{"compound": "Y₂Co₃Al₉", "space_group": "C2/c", "method": "r2SCAN, from the Fermi surface", "mean intraband plasma frequency [eV]": 2.86}
{"compound": "LuHfC₂", "space_group": "R3̄m", "method": "r2SCAN, from the Fermi surface", "mean intraband plasma frequency [eV]": 6.31}